zinc-blende GeSi (F-43m), interstitial Au, ordered model, charge +1 by DFT-r2SCAN (remark: rough, as an atom is too loosely held to be harmonic) -> longitudinal force constant Φ_L(Au–Si) for the 3 Si atoms nearest to Au 5.4 eV/Å², longitudinal force constant Φ_L(Au–Ge) for the 3 Ge atoms nearest to Au 5.4 eV/Å²